DFT results

alpha-quartz SiO₂ (P3₂21), O self-interstitial complexed with Ge on the Si site (Oᵢ–Ge_Si), charge 0, C1 symmetry, atom: the defect's O, with 1 O and 1 Si as neighbours; r2SCAN; on-site force constant (stiffest axis, with all other atoms held) 34.9 eV/Å²; on-site force constant (middle axis, with all other atoms held) 23.5 eV/Å²; on-site force constant (softest axis, with all other atoms held) 4.30 eV/Å²
4H-SiC (P6₃mc), interstitial H complexed with vanadium on the Si site, 4H polytype, charge 0, Cs symmetry, atom: the defect's H, with 1 C and 1 V as neighbours; r2SCAN; on-site force constant (stiffest axis, with all other atoms held) 27.9 eV/Å²; on-site force constant (middle axis, with all other atoms held) 5.91 eV/Å²; on-site force constant (softest axis, with all other atoms held) 1.20 eV/Å²; harmonic zero-point energy with H less that with D 81 meV
c-Si, interstitial H complexed with interstitial C (Hᵢ–Cᵢ), charge -1, C1 symmetry, atom: the defect's H, with 1 C as neighbours; r2SCAN; on-site force constant (stiffest axis, with all other atoms held) 29.5 eV/Å²; on-site force constant (middle axis, with all other atoms held) 4.09 eV/Å²; on-site force constant (softest axis, with all other atoms held) 3.17 eV/Å²; harmonic zero-point energy with H less that with D 85 meV
monoclinic HfO2 (P21/c), Sc on Hf's site next to Si on Hf's site, charge -1, C1 symmetry, atom: the defect's Si, with 4 O as neighbours; r2SCAN; on-site force constant (stiffest axis, with all other atoms held) 40.7 eV/Å²; on-site force constant (middle axis, with all other atoms held) 35.8 eV/Å²; on-site force constant (softest axis, with all other atoms held) 27.9 eV/Å²